First-principles data

Formula  Symmetry  Case  Theory  Remark  Result
4H-SiC  -  (Hᵢ–Nᵢ) defect complex, energetically preferred configuration in each charge state  DFT-r2SCAN  not checked against measurements  relaxation volume (charge 0) 12.8 Å³; slope of the formation energy with tensile biaxial strain in the (001) plane (charge 0) -379 meV/%; slope of the formation energy with tensile strain under uniaxial stress along [100] (charge 0, minimum over orientations) -211 meV/%; slope of the formation energy with tensile strain under uniaxial stress along [100] (charge 0, maximum over orientations) -33 meV/%
Si  Fd3̄m  Al on Si's site at the extrinsic stacking fault on (111), net charge 0, dopant plus its carrier, as at high doping levels  r2SCAN (VASP)  -  relaxation volume (far from the fault) 5.3 Å³
θ-CuAl₂  I4/mcm  Co(Cu) defect  RPBE  not checked against measurements  relaxation volume -4.0 Å³; slope of the formation energy with tensile biaxial strain in the (001) plane 19 meV/%; slope of the formation energy with tensile strain under uniaxial stress along [100] 6 meV/%
zinc-blende Si₀.₅Ge₀.₅  F4̄3m  Hfᵢ defect, ordered alloy, lowest-energy configuration along the migration path  DFT-PBEsol  not checked against measurements  relaxation volume (charge +1, Fermi level at the valence band top) 15.6 Å³; relaxation volume (charge +1, Fermi level at the conduction band bottom) 12.5 Å³
Ta  Im3̄m  Au(Ta) defect  DFT-r2SCAN  -  relaxation volume (216-site supercell) -2.0 Å³; distance from the defect atom to the nearest Ta atom 2.90 Å; Bader charge of the Au defect atom -1.64 e
HfN  Fm3̄m  diffusion of interstitial O, highest-lying saddle configuration for diffusion in 3D, oxygen neighboured by 4 Hf and 2 N, host nitrogen dislodged from lattice sites  DFT-r2SCAN  rough, from a coarse k-mesh  relaxation volume 14.7 Å³
cubic Y2O3  Ia-3  vacancy of O next to a vacancy of Y, in its lowest form at each charge  DD-r2SCAN  not checked against measurements  relaxation volume (charge -1, Fermi level at the valence band top) 7.1 Å³; relaxation volume (charge -1, Fermi level at the conduction band bottom) 2.4 Å³; slope of the formation energy with tensile biaxial strain in the (001) plane (charge -1, Fermi level at the valence band top, minimum over orientations) -95 meV/%; slope of the formation energy with tensile biaxial strain in the (001) plane (charge -1, Fermi level at the valence band top, maximum over orientations) -52 meV/%; slope of the formation energy with tensile strain under uniaxial stress along [110] (charge -1, Fermi level at the valence band top, minimum over orientations) -75 meV/%; slope of the formation energy with tensile strain under uniaxial stress along [110] (charge -1, Fermi level at the valence band top, maximum over orientations) 33 meV/%
C  Fd-3m  Ag on C's site, in its lowest form at each charge  DFT-r2SCAN  the spin is unsure  relaxation volume (charge -1, Fermi level at the valence band top) 14.6 Å³; relaxation volume (charge -1, Fermi level at the conduction band bottom) 13.8 Å³; slope of the formation energy with tensile biaxial strain in the (001) plane (charge -1, Fermi level at the valence band top) -734 meV/%; slope of the formation energy with tensile strain under uniaxial stress along [110] (charge -1, Fermi level at the valence band top, minimum over orientations) -388 meV/%; slope of the formation energy with tensile strain under uniaxial stress along [110] (charge -1, Fermi level at the valence band top, maximum over orientations) -336 meV/%
HfO2  Pca21  N on O's site next to a vacancy of O, in its lowest form at each charge  DD-r2SCAN  not checked against measurements  relaxation volume (charge 0) 0.7 Å³
alpha-Al2O3  R-3c  interstitial In, in the lowest form on its migration path  DFT-r2SCAN  not checked against measurements  relaxation volume (charge +3, Fermi level at the valence band top) 23.5 Å³; relaxation volume (charge +3, Fermi level at the conduction band bottom) 47.3 Å³
β-Ga₂O₃  -  Sc(Ga) defect, energetically preferred configuration in each charge state  DFT-r2SCAN  not checked against measurements  relaxation volume (charge 0) 6.1 Å³; slope of the formation energy with tensile biaxial strain in the (001) plane (charge 0) -103 meV/%; slope of the formation energy with tensile strain under uniaxial stress along [100] (charge 0) -24 meV/%
wurtzite AlN  P6₃mc  (Ga(Al)–V(N)) defect complex, energetically preferred configuration in each charge state  DFT-r2SCAN  not checked against measurements  relaxation volume (charge 0) 0.9 Å³; slope of the formation energy with tensile biaxial strain in the (001) plane (charge 0) -9 meV/%; slope of the formation energy with tensile strain under uniaxial stress along [100] (charge 0, minimum over orientations) -19 meV/%; slope of the formation energy with tensile strain under uniaxial stress along [100] (charge 0, maximum over orientations) 29 meV/%